First-principles data

At the B3LYP-D4/C-PCM level, the 3rd TS of Mo-O scission in MoO$_3$ wet etching (etchant HF, water solvent, cluster model MoO$_2$(OH)-OMoO$_2$OH) (6 further explicit waters, etchant at 1 mol/L, a path on which the metal first binds the new group; at this point: Mo-O breaks) shows a Mo–O_LG distance (LG: leaving group) of 2.792 Å and a magnitude of the imaginary wavenumber of 41 cm⁻¹.

At the ωB97X-D3(BJ) level, the transition state of the gas-phase ligand exchange MoO2(acac)2 + Al(CH3)3 → MoO2(acac)(CH3) + Al(acac)(CH3)2 (singlet path; acac: acetylacetonate) shows a breaking molybdenum–oxygen bond distance of 1.96 Å, a Mayer bond order (MBO) of the Mo–O bond being broken of 0.60, a breaking aluminum–carbon bond distance of 2.04 Å, a Mayer bond order (MBO) of the Al–C bond being broken of 0.78, a length of the developing molybdenum–carbon bond of 2.69 Å and a Mayer's bond order for the nascent molybdenum-carbon bond of 0.35.

According to ωB97X-D3(BJ), the gas-phase ligand exchange MoO2(acac)2 + BH3 → MoH(O)2(acac) + BH2OC(CH3)(CHC(CH3)(O)) (acac: acetylacetonate) has a reacting Mo-O bond length in reactant 1 of 2.00 Å, a Mayer's bond order for the reacting molybdenum-oxygen bond in the first-listed reactant of 0.95, a Hirshfeld charge of Mo in the first reactant of 0.93 e, an internuclear distance of the reacting B–H bond in the second reactant of 1.20 Å, a Mayer bond order of the reacting B-H bond in the second reactant of 0.98 and a Hirshfeld charge on B in the second reactant of 0.18 e.

According to ωB97X-D3(BJ), the gas-phase ligand exchange MoO2(acac)2 + SiH2I2 → MoO2(acac)I + SiH2IOC(CH3)(CHC(CH3)(O)) (acac: acetylacetonate) has a reacting Mo-O bond length in reactant 1 of 2.00 Å, a Mayer's bond order for the reacting molybdenum-oxygen bond in the first-listed reactant of 0.95, a Hirshfeld charge of Mo in the first reactant of 0.93 e, an internuclear distance of the reacting Si–I bond in the second reactant of 2.41 Å, a Mayer bond order of the reacting Si-I bond in the second reactant of 1.18 and a Hirshfeld charge on Si in the second reactant of 0.24 e.